Calculated properties

We ran LDA on the (100) surface plane of tetragonal UAsS in P4/nmm, no. 129 (t_film = 7.6 Å) and found that its vacuum work function is 4.21 eV.

When a neutral zinc vacancy (site 2 of 3) in tetragonal La₂CuZn₄Al₃ in P4̄m2, no. 115 (30-atom cell, chemical potentials of the pure elements) is calculated with PBEsol, the formation enthalpy is 1.22 eV.

When monoclinic La₄InCl₅ in C2/m, no. 12 is calculated with r2SCAN, the unit-cell parameter a is 18.34 Å, the length of lattice vector b is 4.078 Å and the unit cell dimension c is 9.035 Å.

When tetragonal PtPd₄ in I4/m, no. 87 is calculated with r2SCAN, the density of states N(E) averaged over approximately EF ± 0.2 eV is 1.943 states/eV per atom.

We ran r2SCAN on SnGe4Si in Pm and found that its density of states N(E) averaged over approximately EF ± 0.4 eV is 0.043 states/eV per atom.

When a neutral Cs vacancy in CsSnSb in C2/m (36-atom cell) is calculated with PBEsol, the density of states N(E) averaged over approximately EF ± 0.4 eV is 0.224 states/eV per atom.

We ran HSE06 on tetragonal Rb₂CdSnTe₄ in I4̄2m, no. 121 and found that its computed band gap Eg is 1.67 eV.

We ran LDA on monoclinic GeBiSbTe₄ in C2/m, no. 12 (remark: doubtful: it includes the strain energy of another functional's geometry) and found that its E_form is -0.14 eV atom⁻¹.

When hexagonal NbZn₃ in P6̄m2, no. 187 is calculated with rMS-RPBEl, the density of states N(E) averaged over approximately EF ± 0.4 eV is 0.558 states/eV per atom.

We ran HSE06 on YBiV2O8 in I-4m2 and found that its polycrystalline shear modulus in the Voigt-Reuss-Hill approximation is 46.27 GPa, its aggregate Young's modulus Y (VRH) is 124.1 GPa, its ΔH_mix relative to BiVO₄ (I41/amd) and YVO₄ (I41/amd) is 5.07 meV/atom, its νH is 0.341, its longitudinal sound speed in the polycrystalline material is 6.013 km/s and its polycrystalline transverse sound velocity is 2.954 km/s.

We ran HSE06 on gallium incorporated on the indium sublattice in monoclinic InSeS in P2₁/c, no. 14 (sublattice concentration 1/8) (remark: doubtful: it includes the strain energy of another functional's geometry) and found that its energy of substitution is 0.06 eV.

When the (112̄0) surface plane of trigonal TaCrGaC in P3̄m1, no. 164 (t_film = 4.5 Å) is calculated with PBEsol, the computed band gap Eg is 0.00 eV.

When silver incorporated on the copper sublattice in cubic TiNi₄Cu in F4̄3m, no. 216 (sublattice concentration 1/4) is calculated with MN12-L, the density of states N(E) averaged over approximately EF ± 0.4 eV is 0.635 states/eV per atom.

When a neutral N-on-P antisite (site 2 of 2) in B6N3P2As in P3m1 (48-atom cell) is calculated with HSE06, the density of states N(E) averaged over approximately EF ± 0.4 eV is 0.014 states/eV per atom.

When titanium incorporated on the molybdenum sublattice (site 1 of 8) in triclinic Ta₃WMo₈ in P1, no. 1 (sublattice concentration 1/16) is calculated with rev-vdW-DF2, the density of states N(E) averaged over approximately EF ± 0.4 eV is 0.539 states/eV per atom.

We ran HSE06 on a neutral zinc vacancy in cubic ZnTa₂N₄ in Fd3̄m, no. 227 (28-atom cell, chemical potentials of the pure elements) (remark: doubtful: it includes the strain energy of another functional's geometry) and found that its formation enthalpy is 5.85 eV.

When monoclinic Ge₅Si₂C in Cm, no. 8 is calculated with GFN1-xTB (tight binding), the density of states N(E) averaged over approximately EF ± 0.4 eV is 0.093 states/eV per atom.

When orthorhombic BeZnSi₂P₄ in Ama2, no. 40 is calculated with optB86b-vdW (remark: doubtful: it includes the strain energy of another functional's geometry), the E_form is -0.29 eV atom⁻¹.

When the (110) surface plane of tetragonal MgLa₂ in P4/mmm, no. 123 (t_film = 10.6 Å) is calculated with HSEsol, the density of states N(E) averaged over approximately EF ± 0.2 eV is 1.040 states/eV per atom.

When palladium incorporated on the copper sublattice in tetragonal YScAgCu in P4mm, no. 99 (sublattice concentration 1/8) is calculated with LDA, the density of states N(E) averaged over approximately EF ± 0.4 eV is 0.846 states/eV per atom.

When hafnium incorporated on the lead sublattice in orthorhombic lead(IV) oxide (PbO₂) in Pnma, no. 62 (sublattice concentration 1/8) is calculated with MS0 (remark: doubtful: the average over energy may be far from the value at the Fermi level itself, and can even change the other way), the density of states N(E) averaged over approximately EF ± 0.4 eV is 0.373 states/eV per atom.

We ran PBEsol on monoclinic gadolinium scandate (GdScO₃) in P2₁/m, no. 11 and found that its E_form is -3.52 eV atom⁻¹.

When iodine incorporated on the tellurium sublattice (site 1 of 3) in monoclinic ordered W₀.₅Mo₀.₅S₀.₅Te₁.₅ in Cm, no. 8 (sublattice concentration 1/12) is calculated with GAM (remark: doubtful: it includes the strain energy of another functional's geometry), the energy of substitution is 0.96 eV.

We ran HSE06+D3(BJ) on α-arsenic selenide and found that its computed max. energy gap near EF is 2.050 eV and its computed E_gap (HOMO-LUMO) is 2.050 eV. Measurements on it find an optical gap of 2.1 eV (crystalline, absorption energy).